At the r2SCAN level, Rh2 Ta1 (Pnma) (at 300 K) shows an ω at 50% κ<sub>ph</sub> accumulation of 69 cm^-1 and an ω at 90% κ<sub>ph</sub> accumulation of 163 cm^-1.

At the r2SCAN+rVV10 level, Cl2 Hg3 Se2 (I2<sub>1</sub>3) (at 300 K) shows an ω at 50% κ<sub>ph</sub> accumulation of 13 cm^-1 and an ω at 90% κ<sub>ph</sub> accumulation of 44 cm^-1.

At the r2SCAN level, Na2PdCl4 (P4/ncc) (at 300 K) shows an ω at 50% κ<sub>ph</sub> accumulation of 30 cm^-1 and an ω at 90% κ<sub>ph</sub> accumulation of 92 cm^-1.

According to r2SCAN, bct Fe<sub>3</sub>B (at 600 K) has an ω at 50% κ<sub>ph</sub> accumulation of 76 cm^-1 and an ω at 90% κ<sub>ph</sub> accumulation of 202 cm^-1.

At the r2SCAN+rVV10 level, Bi2 O2 Sr2 Te3 (C2/m) (at 600 K) shows an ω at 50% κ<sub>ph</sub> accumulation of 35 cm^-1 and an ω at 90% κ<sub>ph</sub> accumulation of 126 cm^-1.

According to r2SCAN, HfRuIrGa (F-43m) (at 300 K) has an ω at 50% κ<sub>ph</sub> accumulation of 92 cm^-1 and an ω at 90% κ<sub>ph</sub> accumulation of 169 cm^-1.

At the r2SCAN+rVV10 level, MnTe2S6 (C2/m) (at 300 K) shows an ω at 50% κ<sub>ph</sub> accumulation of 49 cm^-1 and an ω at 90% κ<sub>ph</sub> accumulation of 124 cm^-1.

At the r2SCAN level, La1 Li1 O2 (P2<sub>1</sub>/c) (at 300 K) shows an ω at 50% κ<sub>ph</sub> accumulation of 53 cm^-1 and an ω at 90% κ<sub>ph</sub> accumulation of 271 cm^-1.

According to r2SCAN, Ba4 Hf3 O12 Ti1 (Amm2) (at 600 K) has an ω at 50% κ<sub>ph</sub> accumulation of 90 cm^-1 and an ω at 90% κ<sub>ph</sub> accumulation of 321 cm^-1.

At the r2SCAN level, tetragonal LaOF (P4/nmm) (at 600 K) shows an ω at 50% κ<sub>ph</sub> accumulation of 81 cm^-1 and an ω at 90% κ<sub>ph</sub> accumulation of 333 cm^-1.

At the r2SCAN level, zincite (ZnO) (at 300 K) shows an ω at 50% κ<sub>ph</sub> accumulation of 74 cm^-1 and an ω at 90% κ<sub>ph</sub> accumulation of 158 cm^-1.

At the r2SCAN level, In1 Na5 S4 (P2<sub>1</sub>/m) (at 300 K) shows an ω at 50% κ<sub>ph</sub> accumulation of 37 cm^-1 and an ω at 90% κ<sub>ph</sub> accumulation of 162 cm^-1.